Computed values

[M06-2X] Bi2Ge3O9 in P63/m, Sc substituting for Bi, 1 in 4: computed widest gap near the Fermi level = 7.496 eV, computed gap between filled and empty levels = 7.496 eV
[HSE06] monoclinic ordered Sn₀.₁₈₇₅Si₀.₃₁₂₅Ge₀.₅ in Pm: computed widest gap near the Fermi level = 0.448 eV, computed gap between filled and empty levels = 0.448 eV
[DD-r²SCANH] tetragonal ordered Cd₀.₂Zn₀.₈O in I4̄m2, Cu_Zn (site 1 of 2), 1 in 20: computed widest gap near the Fermi level = 2.265 eV, computed gap between filled and empty levels = 2.265 eV, net spin moment of the cell = 1 μB, largest spin moment on one atom = 0.792 μB
[HSE06+D3(BJ)] orthorhombic SnTeS₄ in Pmn2₁, Ga_Te, 1 in 4 (remark: doubtful): computed widest gap near the Fermi level = 0.948 eV, net spin moment of the cell = 0.000 μB, largest spin moment on one atom = 0.000 μB
[HSE06] monoclinic Ga₄AlAs₂Sb₃ in Cm, V_Ga⁰ (next to 2 As and 2 Sb), 30-atom cell: computed widest gap near the Fermi level = 0.670 eV, computed gap between filled and empty levels = 0.000 eV
[CAM-B3LYP] bridgmanite (MgSiO3) in Pnma, Ga substituting for Mg, 1 in 8: computed widest gap near the Fermi level = 4.744 eV, computed gap between filled and empty levels = 4.646 eV, net spin moment of the cell = 1 μB, largest spin moment on one atom = 0.311 μB; vs measured: undoped MgSiO3 (enstatite, Pbca): band gap 8.8 eV (300 K, normal-incidence specular reflectance)
[WC] trigonal Ba₅Cr₅O₁₄ in P3̄m1, As_O (2-fold site), 1 in 14 (remark: not the ground state; doubtful): computed widest gap near the Fermi level = 0.237 eV
[LDA] rhombohedral GaBPAs in R3m, under -1.2% of biaxial strain in the (0001) plane (on the ordered crystal's own axes): computed widest gap near the Fermi level = 0.418 eV, computed gap between filled and empty levels = 0.418 eV
[HSE06] B2PSb in R3m, Ge substituting for Sb, 1 in 7: computed widest gap near the Fermi level = 0.674 eV, computed gap between filled and empty levels = 0.000 eV
[PBE0] monoclinic MgCd₂Te₃ in Cc, Pb_Cd (site 2 of 2), 1 in 12: computed widest gap near the Fermi level = 2.286 eV, computed gap between filled and empty levels = 2.286 eV
[HSE06] hexagonal Ba₄Ta₂O₉ in P6₃/m, Si_O (5-fold site), 1 in 18: computed widest gap near the Fermi level = 2.408 eV, computed gap between filled and empty levels = 1.517 eV
[LDA] monoclinic Sr₂CaSnTe₄ in P2/m, V_Sr⁰ (site 2 of 2), 32-atom cell: computed widest gap near the Fermi level = 1.627 eV, computed gap between filled and empty levels = 0.000 eV
[HSE06] triclinic TlSbSe₂ in P1, As_Se (site 1 of 8), 1 in 16: computed widest gap near the Fermi level = 0.667 eV, computed gap between filled and empty levels = 0.000 eV; vs measured: undoped TlSbSe2 (monoclinic, P21): band gap 0.82 eV (single crystal)
[HSE06] Zn4S3Te in P-4m2, neutral Zn-on-Te antisite, 32-atom cell: computed widest gap near the Fermi level = 1.191 eV, computed gap between filled and empty levels = 1.191 eV
[HSEsol] Sn3Si13 in Pm, Ge substituting for Si (site 4 of 13), 1 in 26: computed widest gap near the Fermi level = 0.388 eV, computed gap between filled and empty levels = 0.388 eV
[HSE06] zircon-type ZrSiO₄, B_Si, 1 in 8: computed widest gap near the Fermi level = 4.997 eV, computed gap between filled and empty levels = 1.133 eV, net spin moment of the cell = 1 μB, largest spin moment on one atom = 0.199 μB; vs measured: undoped ZrSiO4 (body-centred tetragonal, I41/amd): band gap 6.5 eV (approximate)